At the HSE06 level, beta-trilithium tantalate in C2/c (uniaxially strained by -1% along [100]) shows a maximum first-shell Li–neighbour separation r_max of 2.238 Å and an average lateral strain of 0.337 %. According to r2SCAN+rVV10, Mo2CrTiN4 in P-3m1 has a volume of 9 Å³ per atom. According to PBEsol, Bi5As4Te in Immm has a volume of 28 Å³ per atom. At the r2SCAN+D3(BJ) level, PtSSe in P3m1 (at 3 GPa) shows a volume change of -7.774 %. According to r2SCAN, YFe2Ge2 in I4/mmm (+1.5% (001) biaxial strain) (remark: doubtful: it relaxed to a cell whose proportions differ from the given one's by over 8%) has a DOS within ~0.2 eV of EF of 0.382 states/eV per atom, a degree of spin polarisation around EF of -24.17 %, a largest local spin magnetic moment μ_spin of 2.752 μ_B, an E(ε) − E(0) of 4.664 meV per atom and a ⟨σ∥⟩ (tension positive) of 2.999 GPa. According to r2SCAN, Mn3Cu2IrSi6 in C2/m has an average Cu-site bond length (14 nearest neighbors) of 2.620 Å. At the HSE06 level, HgCd4S5 in I-4 shows a computed Eg of 1.7 eV. At the MS1 level, Sc3As2Te in P-3m1 shows a formation energy from the elements of -1.4 eV atom⁻¹. According to r2SCAN, Mn14FeSn in Amm2 has a DOS within ~0.4 eV of EF of 0.689 states/eV per atom, a degree of spin polarisation around EF of -46.27 % and a largest local spin magnetic moment μ_spin of 3.846 μ_B. According to r2SCAN, LiCuAg2Cl4 in Amm2 has a volume of 23 Å³ per atom. At the PBEsol level, copper indium oxide in C2 shows a formation energy from the elements of -1.0 eV atom⁻¹. At the HSE06 level, Co6In5Al in Cmmm shows a net spin moment of 0.7 μB/atom.